First-principles data

reaction Rh(EtCp)(cod)* + O* → Rh(cyclo[C(CHCH3)CHCHCHCH])(cod)* + OH* on Rh(100), cod: 1,5-cyclooctadiene; rev-vdW-DF2 (remark: this method missed its lab check; an adsorbed state has a lower form, perhaps behind a barrier); barrier height from the separately adsorbed reactants 0.75 eV